Calculated properties

RbAgSe (P4/nmm, no. 129) by PET-OMat-S (machine-learned potential) (remark: without LO-TO splitting) → maximum zone-center phonon frequency (no LO-TO splitting) 128 cm⁻¹
Sr2Ca2As2S (I4/mmm, no. 139) by r2SCAN meta-GGA → calculated band-gap energy 1.27 eV
CsRb2LuI6 (R3, no. 146) by SOGGA (remark: doubtful) → reciprocal of the direction-averaged inverse hole effective mass 5.224 m_e
Al4PAs3 (Pmm2, no. 25) by DFT (PBEsol) → V/N 22.3 Å³/atom